Relaxed structures from a DFT study of As on In's site at the P core of the 90° Shockley partial in InP (F-43m)

They can include metastable forms and reference structures, such as a clean host or a free molecule. Learned potentials proposed many of the starting structures, and made any amorphous part.

The defect in the dipole's cell (AsIn287P288), relaxed in r2SCAN:
576
Lattice="20.4103 -20.5032 0.021 22.9027 20.5032 -0.0398 0 0 16.707" pbc="T T T"
P 11.421 -10.661 0.027
P 28.311 -7.263 -0.002
In 8.954 -6.363 0.018
In 30.706 -6.424 0.017
P 30.784 -3.856 0.01
P 8.851 -3.809 0.017
In 3.955 -2.976 0.006
In 18.941 -2.991 -0.002
P 19.361 -0.457 -0.008
In 1.095 0.428 0.005
In 8.179 0.407 0.036
P 36.871 2.94 -0.001
P 22.074 2.988 -0.008
P 29.373 3.02 -0.004
In 17.378 3.89 -0.005
In 24.489 3.868 -0.002
P 17.447 6.433 0.001
P 24.602 6.423 -0.003
In 19.836 7.277 -0.008
In 27.02 7.276 0.009
In 34.308 7.259 0
P 19.845 9.829 -0.006
P 27.055 9.836 -0.004
In 15.033 10.648 -0.002
In 22.239 10.694 -0.014
In 29.475 10.69 0.012
P 14.985 13.21 0.017
P 22.181 13.252 -0.025
P 29.442 13.252 -0.014
In 24.585 14.109 -0.025
P 3.521 -0.439 0.067
In 31.857 3.801 0.136
P 31.881 6.377 0.052
In 33.169 -3.035 0.173
In 14.543 0.588 0.197
P 33.925 -0.592 0.894
In 12.052 0.594 1.461
P 35.992 -0.62 1.748
P 12.759 -3.718 1.93
In 12.679 -6.296 2.033
P 30.03 -0.481 2.029
In 40.825 0.446 2.039
In 25.352 0.451 2.024
P 11.423 3.039 2.01
In 6.751 3.895 2.031
In 13.786 3.939 2.043
In 9.064 7.277 2.026
P 20.802 16.646 2.03
In 23.197 17.512 2.037
P 22.82 20.059 2.046
P 17.615 -17.507 2.094
In 20.028 -16.649 2.097
P 19.911 -14.095 2.095
P 27.08 -14.061 2.066
In 15.03 -13.265 2.102
In 22.318 -13.242 2.092
P 15.041 -10.686 2.096
P 22.289 -10.684 2.088
P 29.449 -10.683 2.073
In 31.857 -9.903 2.078
In 10.22 -9.759 2.122
In 17.469 -9.824 2.095
In 24.688 -9.821 2.087
P 31.845 -7.363 2.08
P 17.528 -7.258 2.099
P 24.729 -7.265 2.085
P 10.236 -7.173 2.106
In 19.957 -6.407 2.091
In 27.128 -6.42 2.083
P 27.239 -3.861 2.077
P 5.216 -3.812 2.106
P 20.118 -3.847 2.096
In 36.495 -3.137 2.08
In 22.546 -2.972 2.077
In 29.629 -3.022 2.101
In 7.642 -2.912 2.142
In 15.289 -2.932 2.061
P 15.905 -0.445 2.118
P 22.925 -0.427 2.073
In 4.773 0.43 2.132
In 18.279 0.415 2.11
P 4.386 2.977 2.072
P 18.512 2.971 2.08
P 25.704 2.997 2.079
In 35.538 3.721 2.088
In 20.901 3.849 2.086
In 28.152 3.852 2.106
P 35.507 6.319 2.075
P 21.01 6.406 2.081
P 28.239 6.415 2.1
P 13.84 6.474 2.075
In 30.676 7.25 2.148
In 16.242 7.268 2.076
In 23.408 7.281 2.087
P 16.238 9.819 2.081
P 23.44 9.841 2.077
P 30.708 9.83 2.104
In 18.631 10.665 2.074
In 25.849 10.705 2.083
P 18.574 13.22 2.064
P 25.811 13.265 2.068
In 20.961 14.091 2.059
In 28.228 14.131 2.077
In 34.222 -6.529 2.172
P 34.139 -3.99 2.315
P 7.228 -0.375 2.253
P 33.027 2.886 2.266
In 32.34 0.417 2.658
P 12.314 -0.418 3.854
In 37.065 0.425 4.01
In 11.646 -2.884 4.088
P 26.442 -0.437 4.148
P 39.546 -0.439 4.061
In 28.826 0.431 4.072
P 14.921 2.968 4.116
P 7.871 3.104 4.141
In 39.28 3.836 4.137
In 10.263 3.934 4.11
P 10.255 6.477 4.116
P 22.17 13.238 4.145
In 24.572 14.099 4.15
P 24.418 16.653 4.132
In 19.622 17.525 4.12
P 21.22 -17.52 4.184
In 23.622 -16.662 4.185
P 16.273 -14.107 4.184
P 23.504 -14.108 4.18
In 25.899 -13.254 4.172
In 18.695 -13.249 4.182
P 11.425 -10.681 4.2
P 18.68 -10.689 4.179
P 25.855 -10.701 4.173
In 28.251 -9.876 4.166
In 13.839 -9.768 4.176
In 21.094 -9.833 4.177
P 21.149 -7.274 4.176
P 28.252 -7.333 4.171
P 13.869 -7.183 4.154
In 30.663 -6.595 4.176
In 16.322 -6.367 4.185
In 23.553 -6.404 4.172
In 9.032 -6.233 4.196
P 30.645 -4.071 4.166
P 37.686 -3.906 4.179
P 16.447 -3.805 4.192
P 23.701 -3.848 4.172
P 9.064 -3.628 4.2
In 3.924 -2.988 4.181
In 18.92 -2.973 4.184
In 26.104 -2.984 4.169
P 3.524 -0.446 4.175
P 19.358 -0.439 4.242
In 1.118 0.432 4.152
In 14.711 0.396 4.193
In 21.782 0.434 4.194
P 22.087 2.985 4.172
P 29.353 2.952 4.205
P 36.839 2.968 4.161
In 17.311 3.821 4.153
In 24.502 3.861 4.169
P 17.411 6.379 4.156
P 24.616 6.424 4.171
In 19.803 7.247 4.163
In 34.311 7.234 4.174
In 12.652 7.283 4.162
In 27.032 7.295 4.182
P 12.64 9.823 4.163
P 19.828 9.804 4.155
P 27.079 9.862 4.17
In 15.048 10.612 4.182
In 22.222 10.68 4.16
In 29.504 10.739 4.183
P 15.022 13.154 4.212
P 29.51 13.32 4.161
In 17.39 14.042 4.163
P 31.881 6.348 4.256
In 32.936 -3.128 4.448
In 8.352 0.586 4.382
In 31.849 3.766 4.357
P 32.255 -0.642 5.134
In 10.837 0.585 5.651
P 30.182 -0.633 5.974
In 29.601 -3.128 6.249
P 36.106 -0.513 6.157
In 40.801 0.43 6.153
P 11.427 3.033 6.174
In 13.818 3.848 6.219
P 13.833 6.405 6.231
In 16.234 7.217 6.247
In 9.064 7.27 6.218
P 16.254 9.762 6.248
P 23.43 9.832 6.249
In 18.638 10.639 6.246
P 18.6 13.191 6.233
P 25.797 13.251 6.239
In 20.974 14.094 6.231
In 28.214 14.11 6.24
P 20.818 16.652 6.214
In 23.208 17.524 6.223
P 22.834 20.073 6.197
P 17.591 -17.52 6.269
In 20.011 -16.664 6.27
P 19.899 -14.106 6.273
P 27.079 -14.069 6.273
In 22.309 -13.253 6.269
In 15.069 -13.227 6.275
P 15.057 -10.659 6.26
P 22.279 -10.694 6.268
P 29.451 -10.686 6.256
In 31.855 -9.887 6.279
In 10.22 -9.766 6.286
In 17.485 -9.816 6.267
In 24.678 -9.831 6.258
P 17.542 -7.256 6.26
P 24.715 -7.276 6.264
P 31.847 -7.345 6.285
P 10.234 -7.179 6.28
In 27.117 -6.451 6.263
In 34.238 -6.539 6.321
In 19.968 -6.406 6.266
In 12.676 -6.3 6.265
P 20.132 -3.851 6.264
P 27.208 -3.897 6.271
P 5.192 -3.841 6.26
P 12.745 -3.716 6.27
In 36.501 -3.06 6.263
In 22.56 -2.979 6.275
In 7.607 -2.92 6.264
In 15.255 -2.917 6.3
P 6.982 -0.433 6.315
P 22.959 -0.438 6.274
In 4.612 0.423 6.298
In 18.112 0.428 6.31
In 25.364 0.459 6.267
P 4.376 2.982 6.259
P 18.482 2.973 6.25
P 25.691 3.004 6.266
In 20.885 3.841 6.25
In 35.629 3.829 6.299
In 6.751 3.884 6.257
In 28.129 3.86 6.266
P 20.997 6.402 6.252
P 28.233 6.42 6.274
P 35.555 6.393 6.265
In 23.399 7.272 6.252
In 30.668 7.263 6.322
P 30.704 9.838 6.277
In 25.84 10.693 6.254
P 15.654 -0.379 6.417
P 34.186 -3.996 6.462
P 33.213 2.918 6.459
In 33.822 0.433 6.869
P 10.567 -0.438 8.028
In 29.146 0.44 8.226
In 37.338 0.38 8.199
In 25.892 -13.203 8.345
P 25.874 -10.654 8.348
In 28.278 -9.824 8.339
P 13.9 -7.23 8.33
P 37.683 -3.949 8.338
P 16.494 -3.844 8.346
In 11.27 -2.905 8.259
P 19.361 -0.453 8.345
P 39.731 -0.46 8.289
P 26.658 -0.427 8.28
In 21.761 0.443 8.332
P 7.926 2.979 8.324
P 22.07 2.991 8.344
P 29.393 2.981 8.332
P 14.999 3.1 8.332
In 39.281 3.845 8.334
In 10.288 3.887 8.274
In 17.375 3.89 8.345
In 24.485 3.871 8.347
P 10.249 6.434 8.299
P 17.442 6.432 8.344
P 24.597 6.426 8.348
In 12.652 7.233 8.319
In 19.83 7.278 8.343
P 12.647 9.775 8.329
P 19.841 9.83 8.342
P 27.051 9.835 8.348
In 15.058 10.558 8.338
In 22.235 10.695 8.338
P 15.049 13.095 8.34
P 22.18 13.253 8.326
P 29.439 13.252 8.338
In 17.409 14.008 8.32
In 24.583 14.11 8.329
P 24.444 16.666 8.311
In 19.626 17.488 8.317
P 21.212 -17.521 8.36
In 23.61 -16.659 8.362
P 16.278 -14.097 8.367
P 23.508 -14.099 8.357
In 18.7 -13.24 8.364
P 11.42 -10.669 8.38
P 18.682 -10.678 8.361
In 13.846 -9.8 8.355
In 21.098 -9.822 8.359
P 21.156 -7.261 8.36
P 28.311 -7.269 8.351
In 8.952 -6.364 8.37
In 16.342 -6.397 8.351
In 23.568 -6.395 8.36
In 30.711 -6.442 8.365
P 30.799 -3.876 8.373
P 8.848 -3.81 8.367
P 23.744 -3.834 8.368
In 3.956 -2.976 8.358
In 18.94 -2.989 8.352
In 26.163 -2.96 8.379
P 3.521 -0.439 8.422
In 1.095 0.427 8.359
In 8.177 0.403 8.388
P 36.868 2.919 8.369
P 31.887 6.349 8.407
In 34.306 7.25 8.356
In 27.017 7.275 8.36
In 29.472 10.69 8.363
In 14.539 0.587 8.549
In 31.874 3.763 8.502
In 33.209 -3.133 8.663
P 33.897 -0.652 9.321
In 12.049 0.59 9.816
P 35.983 -0.681 10.121
P 12.756 -3.718 10.281
In 25.377 0.454 10.349
P 17.621 -17.508 10.449
P 19.915 -14.092 10.449
P 27.076 -14.063 10.419
In 22.323 -13.237 10.446
P 15.041 -10.686 10.45
P 22.299 -10.679 10.443
P 29.44 -10.691 10.425
In 31.848 -9.93 10.434
In 24.699 -9.814 10.443
P 31.853 -7.394 10.424
P 24.751 -7.256 10.444
In 19.956 -6.404 10.447
In 27.152 -6.411 10.441
In 12.677 -6.296 10.384
In 36.487 -3.203 10.449
In 22.541 -2.966 10.436
In 15.285 -2.931 10.412
P 30.06 -0.469 10.412
P 22.941 -0.424 10.413
In 40.833 0.445 10.401
P 4.385 2.977 10.425
P 11.421 3.034 10.365
P 18.507 2.977 10.434
P 25.707 3 10.422
In 28.161 3.837 10.44
In 6.749 3.892 10.386
In 13.784 3.932 10.398
In 20.897 3.853 10.437
P 35.508 6.317 10.431
P 21.004 6.41 10.434
P 28.242 6.403 10.441
P 13.84 6.466 10.429
In 16.249 7.241 10.437
In 9.058 7.27 10.382
In 23.403 7.283 10.438
P 16.251 9.785 10.446
P 23.435 9.843 10.43
In 18.636 10.652 10.434
In 25.845 10.704 10.435
P 18.588 13.205 10.429
P 25.809 13.265 10.422
In 20.971 14.084 10.42
In 28.227 14.131 10.43
P 20.83 16.64 10.404
In 23.217 17.514 10.401
P 22.828 20.059 10.405
In 20.032 -16.647 10.451
In 15.03 -13.266 10.457
In 10.217 -9.758 10.472
In 17.47 -9.824 10.45
P 17.528 -7.257 10.454
P 10.234 -7.172 10.457
In 34.275 -6.713 10.474
P 27.323 -3.854 10.472
P 5.215 -3.813 10.459
P 20.115 -3.844 10.451
In 29.726 -3.006 10.486
In 7.642 -2.914 10.495
P 15.903 -0.443 10.47
In 4.774 0.43 10.486
In 18.276 0.421 10.461
In 35.532 3.718 10.454
In 30.678 7.247 10.491
P 30.707 9.828 10.451
P 7.229 -0.376 10.607
P 33.039 2.844 10.637
P 34.185 -4.22 10.73
In 32.363 0.367 11.169
P 12.315 -0.419 12.208
In 11.645 -2.884 12.442
P 39.543 -0.439 12.418
In 37.056 0.416 12.351
In 28.791 0.458 12.42
P 21.229 -17.512 12.538
In 23.63 -16.65 12.539
P 16.278 -14.104 12.538
P 23.518 -14.093 12.534
In 18.699 -13.246 12.535
In 25.913 -13.228 12.525
P 18.685 -10.685 12.532
P 25.888 -10.668 12.527
In 13.839 -9.763 12.528
In 21.1 -9.829 12.53
In 28.288 -9.822 12.518
P 21.156 -7.27 12.528
P 28.338 -7.261 12.523
P 13.867 -7.179 12.506
In 30.767 -6.512 12.524
In 16.32 -6.364 12.537
In 23.561 -6.399 12.525
In 9.032 -6.233 12.549
P 37.701 -3.918 12.546
P 16.44 -3.802 12.544
P 23.711 -3.843 12.522
In 3.931 -2.988 12.539
In 18.909 -2.967 12.532
In 26.115 -2.98 12.523
P 3.529 -0.446 12.531
P 26.419 -0.43 12.492
In 1.127 0.438 12.508
In 14.713 0.395 12.547
In 21.787 0.438 12.532
P 14.922 2.967 12.472
P 22.087 2.989 12.52
P 36.847 2.966 12.514
P 7.87 3.103 12.496
In 17.311 3.821 12.515
In 39.284 3.838 12.489
In 10.262 3.932 12.464
In 24.504 3.861 12.515
P 17.41 6.38 12.528
P 24.616 6.424 12.519
P 10.253 6.475 12.47
In 19.803 7.244 12.523
In 34.311 7.245 12.522
In 12.652 7.273 12.518
In 27.034 7.29 12.525
P 12.643 9.813 12.519
P 19.829 9.801 12.52
P 27.08 9.858 12.518
In 22.223 10.677 12.519
In 29.503 10.739 12.531
P 22.173 13.234 12.508
P 29.509 13.32 12.512
In 17.398 14.029 12.524
In 24.574 14.097 12.508
P 24.428 16.652 12.495
In 19.63 17.528 12.478
P 11.424 -10.672 12.551
P 30.963 -3.93 12.558
P 9.064 -3.627 12.553
As 33.13 -2.99 12.626
P 19.36 -0.435 12.588
P 29.354 2.969 12.552
P 31.88 6.362 12.602
In 15.063 10.566 12.553
P 15.047 13.098 12.573
In 8.353 0.585 12.736
In 31.855 3.783 12.695
P 32.091 -0.672 13.671
In 10.839 0.584 14.006
P 30.035 -0.52 14.429
P 36.057 -0.483 14.492
In 40.806 0.434 14.503
P 11.428 3.033 14.528
P 22.836 20.076 14.548
P 17.598 -17.515 14.62
In 20.017 -16.659 14.623
P 19.905 -14.1 14.626
P 27.08 -14.063 14.627
In 15.077 -13.213 14.626
In 22.315 -13.247 14.622
P 22.29 -10.687 14.62
P 29.45 -10.678 14.61
P 15.06 -10.648 14.612
In 31.854 -9.891 14.629
In 10.221 -9.761 14.639
In 17.488 -9.81 14.618
In 24.689 -9.822 14.609
P 17.541 -7.252 14.61
P 24.736 -7.267 14.611
P 31.842 -7.346 14.649
P 10.235 -7.175 14.634
In 34.218 -6.532 14.623
In 19.966 -6.403 14.614
In 27.139 -6.439 14.608
In 12.677 -6.297 14.619
P 34.077 -3.958 14.599
P 27.273 -3.889 14.593
P 5.196 -3.842 14.618
P 20.121 -3.849 14.609
P 12.745 -3.714 14.624
In 22.544 -2.976 14.612
In 29.66 -3.045 14.592
In 36.443 -3.027 14.563
In 7.61 -2.92 14.62
P 22.943 -0.435 14.62
In 25.341 0.47 14.613
P 4.378 2.985 14.613
P 18.486 2.971 14.608
P 25.689 3.011 14.616
In 13.819 3.848 14.576
In 20.89 3.838 14.605
In 6.752 3.888 14.611
In 28.127 3.871 14.616
In 35.641 3.862 14.641
P 13.835 6.405 14.589
P 21.002 6.399 14.609
P 28.232 6.43 14.624
P 35.562 6.421 14.613
In 16.233 7.226 14.622
In 9.064 7.276 14.569
In 23.405 7.268 14.607
P 16.25 9.775 14.645
P 23.435 9.828 14.605
P 30.704 9.848 14.627
In 18.638 10.64 14.609
In 25.845 10.688 14.606
P 18.594 13.192 14.604
P 25.801 13.247 14.594
In 20.97 14.094 14.592
In 28.217 14.109 14.595
P 20.819 16.653 14.571
In 23.209 17.526 14.579
In 15.254 -2.915 14.655
P 6.984 -0.433 14.671
In 4.616 0.426 14.653
In 18.118 0.426 14.663
In 30.664 7.275 14.667
P 15.658 -0.378 14.771
P 33.218 2.991 14.805
In 33.767 0.504 15.182
P 10.569 -0.437 16.383
In 37.331 0.405 16.514
In 11.272 -2.904 16.616
P 39.719 -0.451 16.63
In 29.026 0.494 16.621
In 10.29 3.894 16.626
In 19.587 17.495 16.646
P 21.213 -17.52 16.714
In 23.611 -16.657 16.717
P 16.281 -14.089 16.718
P 23.51 -14.097 16.712
In 18.703 -13.236 16.716
In 25.894 -13.2 16.7
P 18.683 -10.675 16.712
P 25.877 -10.65 16.702
In 13.848 -9.796 16.709
In 21.099 -9.822 16.708
In 28.281 -9.819 16.698
P 21.154 -7.261 16.707
P 13.901 -7.227 16.683
In 16.343 -6.396 16.704
In 23.565 -6.396 16.701
P 37.623 -3.921 16.651
P 16.494 -3.843 16.7
P 23.728 -3.836 16.695
In 26.142 -2.963 16.679
P 26.583 -0.421 16.652
In 21.76 0.441 16.689
P 7.93 2.983 16.676
P 15.002 3.101 16.688
In 39.286 3.854 16.682
P 10.254 6.443 16.65
In 12.656 7.247 16.673
P 12.648 9.792 16.682
In 17.38 14.033 16.672
P 24.444 16.665 16.666
